Calculated properties

crystal  symmetry  case  method  remark  single-atom (Einstein) wavenumber (stiffest axis, with all other atoms held) [cm-1]  single-atom (Einstein) wavenumber (middle axis, with all other atoms held) [cm-1]  single-atom (Einstein) wavenumber (softest axis, with all other atoms held) [cm-1]
4H-SiC  P63mc  C on Si's site next to interstitial C, 4H polytype, charge +1, Cs symmetry, atom: the other of the defect's two C, with 3 C as neighbours  r2SCAN  -  1105  897  687
alpha-quartz silica  -  complex of a C atom occupying a Si lattice site and a N atom occupying an O lattice site, charge -1, C1 symmetry, atom: the defect's C, with 1 N and 3 O as neighbours  r2SCAN  the structure may be metastable in r2SCAN  1075  795  687